Computed values

According to DFT (LDA), tetragonal CdAuSb (P4/nmm, #129) (at 2 gigapascals) has a lattice constant a of 5.009 Å, a lattice constant c of 5.549 Å, a density of 10.29 g/cm³, a mean distance to the nearest neighbour of 2.776 Å, a shortest distance from Sb to its first shell of neighbours of 2.778 Å and a longest distance from Sb to its first shell of neighbours of 2.956 Å.
According to DFT-PBE, orthorhombic Zr$_{5}$Nb (Pmm2, #25) (remark: doubtful: it includes the strain energy of another functional's geometry) has a formation energy of 0.08 eV/atom.